| crystal | symmetry | theory | result |
|---|---|---|---|
| YMn4P2 | P42/mnm, #136 | r2SCAN meta-GGA | field gradient Vzz (P) 0.39 ×10²¹ V/m²; field gradient's asymmetry (P) 0.69 |
| CaEuAu2Bi2 | P3m1, #156 | r2SCAN+rVV10 | states at the Fermi level 0.070 per eV per atom |